{"compound": "MoSTe", "space_group": "F-43m", "method": "r2SCAN", "calculated VBM–CBM gap [eV]": 0.0}
{"compound": "ilmenite-type magnesium metatitanate", "system": "-3% strain along [11-20], no Poisson relaxation", "method": "PET-OMat-S (machine-learned potential)", "E(ε) − E(0) [meV per atom]": 9.409, "uniaxial tensile stress (negative in compression) [GPa]": -9.630}
{"compound": "SnSi5C6", "space_group": "No. 8", "system": "biaxial ε_∥ = -1%, (001) plane", "method": "PBE", "effective mass of electrons [mₑ]": 0.30}
{"compound": "NbRuCo3Cu3", "space_group": "P-4m2", "method": "SevenNet-l3i5 (machine-learned potential)", "elastic modulus C44 [GPa]": 53.85}